Calculated properties

HSE predicts that tetragonal ZrAuGa2 in P4/mmm, tetragonal (remark: without LO-TO splitting) has a highest-frequency Γ mode without LO–TO splitting of 224 1/cm.

HSE predicts that tetragonal ScTiAg4 in P4/mmm, tetragonal has an electronic DOS in a window of about ±0.4 eV centered on the Fermi energy of 0.299 states/eV per atom, a spin polarization near E_F of 4.68 % and a largest atomic spin magnetic moment of 0.919 μB.